Computed values

Formula & System & Method & Remark & Axial hyperfine parameter b of ⁹¹Zr (defined by A∥ = a + 2b) [MHz] \\
\hline
m-zirconia & V$_{Zr}$, charge -1, spin 1/2, about C1 symmetry, nucleus: Zr with 7 O at 2.04 to 2.39 Å, 3.34 Å from the atom with the most spin & r2SCAN on HSE06 geometries & the state is in doubt; the isotropic part lacks core polarization; in a test radical the isotropic part was over 25% off the all-electron value & -0.20 \\